First-principles data

* AlN(000-1) covered with H, reaction GaCl3(g) + H* → GaCl2* + HCl(g) (exchange with a surface group; the molecule's Cl atom bonds to the surface group's H atom, and the rest of the molecule stays on the surface) at a surface N atom, θ(H) = 3/4 of atop sites, 1.00 nm² surface cell: HSE06-D3(BJ)//r2SCAN+rVV10 (remark: its k-points omit Γ, so the gap may be too wide) calculated electronic gap of the thin slab model with its surface states prior to the reaction step 4.05 eV, highest occupied level of the slab relative to the vacuum level before the reaction -4.80 eV, lowest unoccupied eigenvalue of the slab prior to the step (E_vac = 0) -0.75 eV, calculated thin-slab band gap with surface states for the product surface after any gaseous product has desorbed 4.59 eV, position of the slab's highest filled level on the vacuum scale following the reaction and release of any volatile product -6.28 eV, slab LUMO energy relative to vacuum after the reaction step (any gaseous product removed) -1.69 eV
* acid-base equilibrium Sr(C2H7O7P2)(H2O)7⁺ = Sr(C2H6O7P2)(H2O)5⁰ + 2 H2O + H⁺ in aqueous medium, ligand, in any protonation state: 1-hydroxyethane-1,1-diphosphonate: ωB97M-V/C-PCM//B3LYP-D4 with no outer waters and a literature proton hydration energy (remark: the same calculation in ωB97M-V/SMD missed its lab check) acidity constant pK_a at 25 °C -5.4
* hexagonal GaN, Fe_{Ga}–V_{Ga} pair, total magnetic moment 5 μB for q = -1 and 6 μB for q = -2: HSE06 + one-dimensional multiphonon theory (remark: may be a broken-symmetry spin state; the spin is unsure; the carrier's state changes on the way, so the curve is extrapolated; from an extrapolated curve; such values missed their lab check badly, and real capture can be far faster) electron capture cross-section σn at 300 K via direct multiphonon emission, defect charge q = -1 before capture 9.5e-22 cm², electron capture cross-section σn at 150 K via direct multiphonon emission, defect charge q = -1 before capture 1.3e-22 cm², electron capture cross-section σn at 450 K via direct multiphonon emission, defect charge q = -1 before capture 4.7e-21 cm², direct multiphonon electron capture coefficient at 300 K for the defect in charge state -1 2.5e-14 cm³/s, Ea of the electron capture cross section around 300 K, defect initially in charge state -1 0.09 eV
* amorphous In-Ga-Zn oxide (In:Ga:Zn = 3:2:1), Ga atom (neighbours O at 1.87, 1.89, 1.92, 1.94 and 2.02 Å; nearest metal Ga at 3.05 Å; 2.59 Å from the defect) at interstitial H (charge +1; as a hydroxyl; nearest metals Ga at 2.4 Å, Ga at 2.6 Å, Ga at 2.6 Å, In at 2.6 Å and In at 2.9 Å): HSE06 ΔSCF on r2SCAN geometries (remark: not checked against measurements; a learned potential made the glass; without the cell's charged background, about 0.2 eV higher per unit of positive charge) ΔEB(Ga 2p) with respect to the pristine-film Ga average 0.34 eV
* clean (111) surface of aluminum, Cl atom (in Cl2HSi; bonded to Si) of reacted SiHCl3 (split into Cl2HSi (on Al) and Cl (on Al)), coverage = 0.91/nm2: RPBE ΔSCF on r2SCAN+rVV10 geometries (remark: its lab check passed, but had no case like this; other products may be lower) Cl 2p3/2 BE (vs. EF, one-point calibration to experiment) 199.29 eV
* defect complex of N_O and H near the interface of amorphous Al2O3 on amorphous In3GaZn2O8, depth in a-In3GaZn2O8 = 2.4 Å, relative to interface 1: hybrid DFT (HSE06) (remark: one site in one model; not checked against measurements) energy gain on capture of a free H atom (positive if bound) without change of the charge state 0 4.77 eV, energy required to remove the H atom to a free atom, with the Fermi level at the CBM of amorphous In3GaZn2O8 4.65 eV
* V_N + 2F defect close to the SiO2/GaN(1-100) interface, located in GaN, interface 1 at a distance of 0.5 Å: DFT (r2SCAN) (remark: one site in one model; includes a wider rearrangement of the stack; not checked against measurements) binding energy (positive if bound) relative to 2 separate atoms of interstitial F 5.2 Å into the GaN (Fermi level at mid-gap of GaN) 8.32 eV
* InGaZnO4 (space group P2/m), Mg_{Zn}–W_{In} pair, Ga and Zn ordered in rows, charge +2, spin 1/2, on the In site with 6 O at a mean 2.19 Å, about C1 symmetry, nucleus: Mg with 5 O at 1.95 to 2.18 Å, part of the defect, 3.6 Å from the atom with the most spin: hybrid DFT (HSE06) (remark: sensitive to the k-mesh; the isotropic part lacks core polarization) smallest-magnitude principal value of the ²⁵Mg hyperfine tensor -0.06 MHz, intermediate-magnitude principal value of the ²⁵Mg hyperfine tensor -0.07 MHz, largest-magnitude principal value of the ²⁵Mg hyperfine tensor -0.34 MHz
* B-Nb2O5, Bi_{Nb}: hybrid DFT (HSE06) (remark: spin-orbit coupling matters here, and is left out; the host's gap is unsure) E(1+/0) - E_VBM 0.73 eV, donor ionization energy (1+/0) 3.36 eV, E(0/2−) - E_VBM 2.24 eV, E_CBM - E(0/2−) 1.84 eV
* single Se atom on free-standing 1L h-BN with a 21.8° 5–7 tilt grain boundary and N–N bonds, relaxed defect with distinct sides, one designated upper: rev-vdW-DF2 on r2SCAN+rVV10 geometries (remark: barely checked against measurements) E(host) + E(free atom) − E(host + atom) at the lowest-energy site 1.58 eV, energy relative to an adatom on the pristine sheet, at its deepest site -0.91 eV
* V_As near the Al2O3/As-terminated In0.5Ga0.5As(001) interface, 1.1 Å into the In0.5Ga0.5As from interface 1, the upper As-terminated (001) face of In0.5Ga0.5As against Al2O3, at a site bonded to 1 Al + 1 Ga + 1 In, Fermi level at the VBM of In0.5Ga0.5As, against grey As: HISS (remark: one site in one model; not converged with the cell's size; not checked against measurements) E_f (q = +3) -0.05 eV, E_f (q = +2) 0.61 eV, E_f (q = +1) 0.72 eV
* (0001)-oriented β-Si3N4 with 6.0 NH2 and 6.0 NH surface species per nm², band of the antisymmetric N-H stretch of weakly hydrogen-bonded NH2 bonded to Si (one mode per cell) at the reacting site after the step N-H* + Hf(NEtMe)4 → N-Hf(NEtMe)3* + HNEtMe, in-plane cell area of 1.5 nm²: rev-vdW-DF2 (remark: not checked against measurements; the product may have lower forms) IR intensity per cell with the field normal to the surface 0.1 km/mol
* amorphous SiO2 with 1.4 free OH per nm², reaction Si(dmae)* + Hdmae(g) → Si(dmae)2* + H* (on O) (dmae = 2-dimethylaminoethoxide) at a top Si atom (originally bonded to 4 O), 1.45 nm² cell: ωB97M-V//r2SCAN+rVV10 (remark: not checked against measurements; a state may be metastable; another Si also takes a fifth neighbour, which the equation doesn't show; one patch of a glass that a learned potential made; the site is in a strained three-membered ring; the surface is metastable, as it has a lower form) reaction energy of ligand uptake -1.11 eV
* amorphous In-Ga-Zn-O (In:Ga:Zn = 2:1:3), In atom (with a share of the trapped electrons; neighbours O at 2.20, 2.28 and 2.45 Å; H at 2.43 Å; nearest metal Zn at 3.08 Å; 1.79 Å from the defect) at an O vacancy holding one H (charge -1; as H on metal; the missing O was bonded to 2 In, 1 Ga and 1 Zn; nearest metals In at 1.8 Å, In at 2.2 Å, Ga at 2.4 Å, Zn at 2.8 Å and Zn at 3.4 Å): HSE06 on r2SCAN geometries (remark: such values missed their lab check, which had only other elements; a learned potential made the glass; it may ionize in a larger cell; metals trap two of the electrons, and in HSE06 such forms are almost never as stable as charge +1; includes a lasting rearrangement of the glass) ¹¹⁵In quadrupole coupling C_Q (eQV_zz/h) -308 MHz, electric field gradient asymmetry parameter 0.70
* orthorhombic Hf0.5Zr0.5O2(100)/amorphous SiO2 stack, O vacancy (charge +2; 3.0 Å into the amorphous SiO2 from the interface; nearest its centre are O at 2.4 Å, O at 2.6 Å and Si at 2.6 Å) in a stack: PBEsol on HSE06 geometries (remark: atoms' shifts narrowly missed their lab check; one small model of the interface; the alloy is an ordered stand-in) defect-induced O 1s BE shift in the initial-state approximation (one atom, 2.4 Å from the defect center) 1.77 eV, defect-induced O 1s BE shift in the initial-state approximation (one atom, 2.6 Å from the defect center) 1.62 eV, initial-state Si 2p core-electron binding energy shift (ΔCEBE) induced by the defect on one atom lying 2.6 Å from its centre, the lower in value of 2 classes at that radius 1.91 eV, initial-state Si 2p core-level shift (CLS) in binding energy due to the defect for a single atom at 2.6 Å from its centre (higher in value of 2 inequivalent sites there) 2.05 eV, defect-induced O 1s BE shift in the initial-state approximation (one atom, 2.7 Å from the defect center) 1.61 eV, defect-induced O 1s BE shift in the initial-state approximation (one atom, 2.8 Å from the defect center) 1.62 eV
* monoclinic HfO2 (space group P2_1/c), Pd_{Hf}, charge -1, spin 1/2, about C1 symmetry, nucleus: Hf with 7 O at 1.99 to 2.30 Å, 3.92 Å from the atom with the most spin: hybrid DFT (HSE06) (remark: hardly checked against measurements for such a metal; the isotropic part lacks core polarization) ¹⁷⁷Hf HFC principal value Aii (lowest in magnitude) 7.56 MHz, ¹⁷⁷Hf principal hyperfine coupling constant (middle by magnitude) 8.04 MHz, ¹⁷⁷Hf principal hyperfine coupling constant (largest in magnitude) 11.2 MHz